Fe7Nb6 (R-3m) by PBEsol → density of states within about 0.4 eV of the Fermi level 1.195 states/eV per atom, spin polarisation near the Fermi level -7.10 %, largest spin moment on one atom 1.257 μB
VRh3 (Pm-3m), +0.8% biaxial strain in the (001) plane by HSE06 → calculated band gap 0.00 eV
MgSiS3 (C2/c) by SevenNet-l3i5 (machine-learned potential) → volume 20.4 Å³ per atom
PtWS4 (P-3m1) by SCAN (remark: doubtful: it includes the strain energy of another functional's geometry) → formation energy -0.48 eV per atom
SnCuNi2 (F-43m) by LAK → density of states within about 0.2 eV of the Fermi level 0.532 states/eV per atom, mean Fermi velocity 6.450 10⁵ m/s
Ni6CoW (P4/mmm) by r2SCAN-L → density of states within about 0.2 eV of the Fermi level 0.702 states/eV per atom, spin polarisation near the Fermi level -31.79 %, largest spin moment on one atom 1.888 μB
Zn4Cu3Ag (P4/mmm), uniaxial strain ∥ [001]: +0.75% by PBEsol → volume 13.1 Å³ per atom
VKCl6 (F-43m), uniaxial strain ∥ [111]: -1% by PBEsol (remark: doubtful) → mean electron effective mass 1.51 electron masses
VSi2C3 (Cmc21) by HSE06 → net magnetic moment 0.17 μB per atom
GaZnAg2Pd4 (P4/mmm) by PET-MAD-S 1.6 (machine-learned potential) (remark: without LO-TO splitting) → highest zone-center phonon frequency 225 cm⁻¹
Al2CuIr (Cmme), 1.5 GPa by r²SCAN → density of states within about 0.2 eV of the Fermi level 0.074 states/eV per atom
ZnCu2Ca2O2S2 (I4/mmm), +3% biaxial strain in (100), no Poisson relaxation by SevenNet-l3i5+D3(BJ) (machine-learned potential) → energy relative to the unstrained cell 15.96 meV/atom, mean in-plane stress, positive in tension 5.507 GPa
MnRuPt2Ni2 (P2/m) by PET-OMat-S (machine-learned potential) → elastic Debye temperature 330.9 K
Fe2Ca3O6 (R-3c) by r²SCAN → volume 11.3 Å³ per atom
BiInBa2O6 (P4/mmm), P4/mmm configuration, 33% heteroatomic pairs by r²SCAN → density 7.500 g/cm³, mean distance to the nearest neighbour 2.255 Å
AgCuSc2O4 (C2/m), 3 GPa by HSE06 → calculated band gap 3.68 eV